DFT results

Ge1 Hg1 Se1 in P2_1/m, #11, (0 1 0) slab, 4.0 Å thick; HSE06; theoretical minimum direct band gap: 1.728 eV
O1 S2 Y2 in P2_1/c, #14, (0 0 1) slab, 13.4 Å thick; LDA; theoretical minimum direct band gap: 2.448 eV
K1 Rh1 Te2 in P-3m1, #164; HSE06; theoretical minimum direct band gap: 1.495 eV; hole eff. mass (directional harmonic avg.): 0.487 mₑ
Ba1 Li1 P1 in P6_3/mmc, #194, (11-20) slab, 9.0 Å thick; vdW-DF3-opt2; theoretical minimum direct band gap: 0.673 eV